With GGA-PBEsol, we obtain for NiLa3 [Pnma] a formation energy of -0.16 eV atom⁻¹. Measurements on it find a formation enthalpy of -52.1 kJ/mol, or -0.135 eV/atom. With r²SCAN, we obtain for sodium indate (NaInO2) [R-3m] a formation energy of -1.88 eV atom⁻¹.